Task: estimate the ωB97X-D3(BJ) result for the entrance-channel complex of the gas-phase SiH3N(CH3)2 + Al(CH3)2Cl → SiH2ClN(CH3)2 + AlH(CH3)2 exchange reaction (in the singlet electronic state).
Answer: Al-H bond distance (bond that forms during the reaction) 3.23 Å and Mayer bond order (MBO) of the Al–H bond created during the reaction 0.00

Task: estimate the ωB97M-V without VV10//ωB97X-D3(BJ) result for gaseous TiCp(NMe2) (name: (cyclopentadienyl)(dimethylamido)titanium) (remark: not checked against measurements).
Answer: electronic contribution to the mean static polarizability 18.8 Å^3